Li2BaCaAl2N4 (P21/c) by r²SCAN -> formation energy -1.08 eV/atom
rutile TiO2 (P42/mnm), (110) surface, on: cation by r²SCAN+U -> NH$_3$ adsorption energy at a metal or metalloid cation site -1.33 eV